First-principles data

r2SCAN+rVV10 gives a surface Pt atom (bonded to 9 Pt, and to Cl of the adsorbate; level with the adsorbate-free surface's top heavy atom; one of 4 alike) beside the adsorbed product of the step AlCl3 → AlCl2* + Cl* on pristine platinum (111) substrate (adsorption density 0.94 nm⁻²) (remark: the program warned about the relaxation's electronic state; the product may have lower forms) a smallest bond length d(Pt–Pt) of 2.68 Å, a largest bonded Pt–Pt distance of 3.01 Å and a Pt–Cl bond length to the adsorbate of 2.48 Å.